First-principles data

* O-vacancy defect near the interface of an amorphous HfO2 film on amorphous SiO2 (model #2), 1.0 Å into the amorphous HfO2 from interface 1, total charge 0, reaction: the O vacancy + H2 → 2 H on its cations: r²SCAN+rVV10 (remark: one path at one site in one model; the H2 is bound to the site; the start is hardly a minimum; not checked against measurements) forward activation energy 0.03 eV, reaction energy (negative = exothermic) -1.28 eV